Calculated properties

## Pb2ZrTiO6 (space group P4/mmm), started as Cmmm
SevenNet-l3i5 (machine-learned potential) results
formation energy from the elements: -2.32 eV atom⁻¹

## ordered Sn₀.₃₇₅Ge₀.₆₂₅ (space group Cm, No. 8)
PET-MAD-S 1.6 (machine-learned potential) results
formation energy from the elements: 0.05 eV atom⁻¹

## ZrSi₅C₆ (space group P3m1, No. 156)
PET-OMAD-S (machine-learned potential) results
formation energy from the elements: -0.13 eV atom⁻¹

## AsSb₃Se₃Te₃ (space group R3m, No. 160)
optB88-vdW results
remark: doubtful: it includes the strain energy of another functional's geometry
formation energy from the elements: -0.12 eV atom⁻¹

## LuGdO₃ (space group P3m1, No. 156)
r²SCAN results
remark: doubtful: it includes the strain energy of another functional's geometry
formation energy from the elements: -3.85 eV atom⁻¹

## rock-salt scandium bismuthide (space group Fm3̄m, No. 225)
GGA-PBEsol results
formation energy from the elements: -0.73 eV atom⁻¹

## rock-salt HfC (space group Fm-3m)
AM05 results
formation energy from the elements: -1.00 eV atom⁻¹
observed: formation enthalpy -219 kJ/mol (NaCl type)

## La2ScLuO6 (space group P3m1)
SevenNet-0 (machine-learned potential) results
formation energy from the elements: -3.44 eV atom⁻¹

## CaCdS₂O₈ (space group Amm2, No. 38)
LDA results
remark: doubtful: it includes the strain energy of another functional's geometry
formation energy from the elements: -2.12 eV atom⁻¹

## ZrSi₂N₄ (space group P2₁/m, No. 11)
GGA-PBE results
remark: doubtful: it includes the strain energy of another functional's geometry
formation energy from the elements: -1.07 eV atom⁻¹

## ordered Ge₀.₂₅Si₀.₇₅O₂ (space group P4̄m2, No. 115)
GGA-PBEsol results
formation energy from the elements: -2.51 eV atom⁻¹

## Pb₂BiTaO₆ (space group Pmm2, No. 25)
r²SCAN results
remark: doubtful: it includes the strain energy of another functional's geometry
formation energy from the elements: -1.86 eV atom⁻¹

## ZnBi2MnO6 (space group R3)
PBE+U results
formation energy from the elements: -1.71 eV atom⁻¹

## Ti₄Hf₂CN (space group P3̄m1, No. 164)
LDA results
formation energy from the elements: -0.82 eV atom⁻¹

## MnFeAuAl (space group F-43m)
RPBE results
remark: doubtful: it includes the strain energy of another functional's geometry
formation energy from the elements: -0.09 eV atom⁻¹

## Pb2TeO5 (space group C2/m)
GGA-PBEsol results
formation energy from the elements: -1.07 eV atom⁻¹

## LuSe (lutetium monoselenide) (space group P6₃mc, No. 186)
LDA results
formation energy from the elements: -1.16 eV atom⁻¹

## AuAlTe₂ (space group P3̄m1, No. 164)
GGA-PBEsol results
formation energy from the elements: -0.09 eV atom⁻¹

## Zn3Te2S (space group Cmc21)
GGA-PBEsol results
formation energy from the elements: -0.51 eV atom⁻¹

## InGaSeTe (space group Fmmm)
PET-OMAD-S (machine-learned potential) results
formation energy from the elements: -0.36 eV atom⁻¹

## Fe4O5 (space group Cmcm)
GGA-PBE results
remark: doubtful: it includes the strain energy of another functional's geometry
formation energy from the elements: -1.13 eV atom⁻¹

## LiSn2Si4 (space group Amm2)
PBE+D2 results
remark: doubtful: it includes the strain energy of another functional's geometry
formation energy from the elements: 0.14 eV atom⁻¹

## Ge3SeTe2 (space group C2/m)
PET-OMat-S (machine-learned potential) results
formation energy from the elements: -0.11 eV atom⁻¹

## Ge₃Hf₃N₈ (space group Pm, No. 6)
LDA results
remark: doubtful: it includes the strain energy of another functional's geometry
formation energy from the elements: -0.93 eV atom⁻¹

## Mo₂Al₂CN₃ (space group P3m1, No. 156)
MACE-MPA-0 (machine-learned potential) results
formation energy from the elements: -0.33 eV atom⁻¹

## TiCrAlC (space group P6̄m2, No. 187), P3m1 order with 0% unlike pairs
r²SCAN results
remark: doubtful: it includes the strain energy of another functional's geometry
formation energy from the elements: -0.41 eV atom⁻¹

## ZnZrO3 (space group R3c)
SevenNet-0 (machine-learned potential) results
formation energy from the elements: -2.53 eV atom⁻¹

## Re₂SSe₂Te (space group P3m1, No. 156)
LDA results
formation energy from the elements: -0.12 eV atom⁻¹

## YGaSe₂H₂ (space group Pmm2, No. 25)
GGA-PBEsol results
formation energy from the elements: -0.56 eV atom⁻¹

## Sr₂ZrRuO₆ (space group I4/m, No. 87)
GGA-PBEsol results
formation energy from the elements: -2.66 eV atom⁻¹

## ZrTa₂C₃ (space group C2/c, No. 15)
GGA-PBEsol results
remark: doubtful: it includes the strain energy of another functional's geometry
formation energy from the elements: -0.79 eV atom⁻¹

## HgPbO₃ (space group Cmcm, No. 63)
GGA-PBE results
remark: doubtful: it includes the strain energy of another functional's geometry
formation energy from the elements: -0.53 eV atom⁻¹